1. CoOsAl2 (space group P4/mmm): r²SCAN enthalpy of formation -0.5 eV atom⁻¹
2. monoclinic CuNbO3 (space group C2/m): r2SCAN+rVV10 enthalpy of formation -2.2 eV atom⁻¹
3. simonite As3HgS6Tl: r2SCAN+rVV10 enthalpy of formation -0.2 eV atom⁻¹
4. orthorhombic GeIn2MgN4 (space group Pmn21): r²SCAN enthalpy of formation -0.4 eV atom⁻¹
5. monoclinic Ni4Pt5 (space group C2/m): r2SCAN+rVV10 enthalpy of formation -0.1 eV atom⁻¹
6. tetragonal Mn2S4Zn (space group I41/amd): HSE06 enthalpy of formation -0.8 eV atom⁻¹
7. triclinic ErO4Sb (space group P-1): r²SCAN enthalpy of formation -2.7 eV atom⁻¹
8. CaSn2I6 (space group R-3m): rev-vdW-DF2 enthalpy of formation -0.9 eV atom⁻¹
9. orthorhombic SeSn2Te2 (space group Pnma): r2SCAN+rVV10 enthalpy of formation -0.3 eV atom⁻¹
10. trigonal ErNaP2S6 (space group P-31c): r2SCAN+rVV10 enthalpy of formation -1.1 eV atom⁻¹
11. orthorhombic Cu2O3Si (space group P212121): r²SCAN enthalpy of formation -1.6 eV atom⁻¹
12. orthorhombic AlCuMg (space group Imma): r²SCAN enthalpy of formation -0.2 eV atom⁻¹
13. tetragonal Al2VZn (space group I4/mmm): r²SCAN enthalpy of formation -0.2 eV atom⁻¹
14. monoclinic ordered Hf1.5Zr0.5N (space group C2/m): r²SCAN enthalpy of formation -1.4 eV atom⁻¹
15. tetragonal S3Sc4Si (space group I4/mmm): revTPSS enthalpy of formation -1.7 eV atom⁻¹
16. cubic AlBe4Ir (space group F-43m): r2SCAN+rVV10 enthalpy of formation -0.6 eV atom⁻¹
17. cubic Ca3MgO (space group Pm-3m): r2SCAN+rVV10 enthalpy of formation -1.3 eV atom⁻¹
18. monoclinic GeI4Mn (space group C2/m): r2SCAN+rVV10 enthalpy of formation -0.6 eV atom⁻¹
19. orthorhombic Al2Mo (space group Cmcm): r²SCAN enthalpy of formation -0.3 eV atom⁻¹
20. monoclinic Br4NbRbS (space group C2): r²SCAN enthalpy of formation -1.3 eV atom⁻¹
21. hexagonal BiS2Sc4 (space group P63/mmc): r2SCAN+rVV10 enthalpy of formation -1.4 eV atom⁻¹
22. cubic Hf7O16Sc (space group Fm-3m): r2SCAN0 enthalpy of formation -3.7 eV atom⁻¹
23. Ba24Cr7O44(SeO4) (space group Cm): r²SCAN enthalpy of formation -2.6 eV atom⁻¹
24. monoclinic Ba8IrO2 (space group C2/m): r²SCAN enthalpy of formation -1.1 eV atom⁻¹
25. cubic Ba2LuO6Sb (space group Fm-3m): r2SCAN+rVV10 enthalpy of formation -3.0 eV atom⁻¹
26. Sc3SbSe2 (space group C2/c): r²SCAN enthalpy of formation -1.6 eV atom⁻¹
27. orthorhombic manganese diphosphide (MnP2) (space group Pnnm): r²SCAN enthalpy of formation -0.4 eV atom⁻¹
28. YMoC2 (space group Pnma): r2SCAN+rVV10 enthalpy of formation -0.4 eV atom⁻¹
29. triclinic O10Si3SrY2 (space group P-1): r2SCAN+rVV10 enthalpy of formation -3.5 eV atom⁻¹
30. In2GeSe (space group I-42d): HSEsol enthalpy of formation -0.3 eV atom⁻¹
31. rhombohedral Ca3FeO6Rh (space group R-3c): r²SCAN enthalpy of formation -2.4 eV atom⁻¹
32. Rb2Na(SO3)(OH)3 (space group R3), no spin: r²SCAN enthalpy of formation -1.3 eV atom⁻¹